DFT results

crystal & system & functional & net spin on the atom (in its Voronoi cell) [electrons] & net s spin on the atom (in its PAW sphere) [electrons] & net p spin on the atom (in its PAW sphere) [electrons] & net d spin on the atom (in its PAW sphere) [electrons] \\
\hline
monoclinic HfO2 & vacancy–tungsten defect pair (V_{O}–W_{Hf}), charge 0, spin 1, on the O site with 4 Hf at a mean 2.20 Å, about C1 symmetry, nucleus: Hf with 6 O at 2.06 to 2.19 Å, 3.32 Å from the atom with the most spin & HSE06 hybrid DFT & -0.009 & -0.001 & -0.001 & 0.003 \\